amorphous ternary oxide containing indium and gallium in a mole ratio of 1 to 2, H atom (neighbours Ga at 1.58 Å (which has 3 O), Ga at 1.89 Å (4 O), In at 2.42 Å (4 O); nearest O at 2.51 and 2.63 Å) at an O vacancy holding one H (charge 0; as H on metal; the missing O was bonded to 1 In and 3 Ga; nearest metals Ga at 1.4 Å, Ga at 2.2 Å, In at 2.3 Å, Ga at 2.7 Å and Ga at 3.3 Å)
functional: HSE06 on r2SCAN geometries
remark: a learned potential made the glass; it may ionize in a larger cell; this form is never the stable one in HSE06
net s spin on the atom (in its PAW sphere): 0.002 electrons

NaCl-type Zn$_{0.67}$Mg$_{0.33}$O with In on 4.17% of cation sites, compensated by 2.08% cation-site vacancies, zero pressure, one Zn$_{29}$Mg$_{16}$In$_{2}$O$_{48}$ SQS
functional: HSE06 on r2SCAN+rVV10 geometries
remark: the same calculation in r2SCAN+rVV10 missed its lab check
energy relative to the wurtzite phase: 81.3 meV per formula unit

w-aluminium nitride, pair made of Al-site Y and interstitial N, charge +1, spin 1, about C1 symmetry, nucleus: N with 4 Al at 1.85 to 1.91 Å, 3.61 Å from the atom with the most spin
functional: DD-PBE0 on HSE06 geometries
isotropic ¹⁴N hyperfine coupling a: 3.00 MHz
axial ¹⁴N hyperfine coupling b (A∥ = a + 2b): 0.88 MHz
quadrupole coupling eQVzz/h of ¹⁴N: -0.48 MHz
net spin on the atom (in its Voronoi cell): 0.033 electrons

diamond (Fd-3m) with Sn on 0.781% of the C sites (1.4×10²¹ cm⁻³), periodic array of neutral dopants, at the undoped r2SCAN lattice
functional: r2SCAN
mean linear lattice strain if the cell were freed: 0.808 %
linear lattice strain per dopant density: 5.83 Å³